GGA-PBEsol gives ordered Zr0.5Ti0.5Pt in P-1, triclinic a D_calc of 12.71 g/cm^3, a decomposition energy ΔEd (compound minus competing phases) of 42 meV per atom and a DOS(EF) of 0.65 per eV per atom.